{"compound": "O vacancy–H complex in the interface region of Al2O3 on the As-terminated (001) surface of GaAs", "system": "a-Al2O3, 1.8 Å from interface 1 = upper As-terminated GaAs(001) surface in contact with Al2O3", "method": "r²SCAN", "remark": "one site in one model; its depth differs with its charge; not checked against measurements", "binding energy Eb referenced to an isolated H atom, positive for a bound state, with the defect charge unchanged at 0 [eV]": 1.69}
{"compound": "C on O's site with added H near the interface of amorphous SiO2 on amorphous InGaZnO4 (model 2)", "system": "1.9 Å into the amorphous InGaZnO4 from interface 1", "method": "HISS", "remark": "one site in one model; includes a wider rearrangement of the stack; an unsure charge correction; not checked against measurements", "binding energy Eb referenced to an isolated H atom, positive for a bound state, with the defect charge unchanged at +4 [eV]": 1.04}
{"compound": "O vacancy with added H near the interface of SiO2 on Si0.75Ge0.25(001) strained to Si", "system": "d_int = 5.6 Å (in a-SiO2, from interface #1)", "method": "r²SCAN", "remark": "one site in one model; not checked against measurements", "binding energy Eb referenced to an isolated H atom, positive for a bound state, with the defect charge unchanged at 0 [eV]": 1.81, "Eb vs. free H atom (EF = EV of Si0.75Ge0.25, positive when bound) [eV]": 1.99, "binding energy relative to an isolated H atom with the Fermi level at midgap of Si0.75Ge0.25 (positive = bound) [eV]": 1.81, "binding energy relative to an isolated H atom with the Fermi level at the conduction band minimum of Si0.75Ge0.25 (positive = bound) [eV]": 1.81}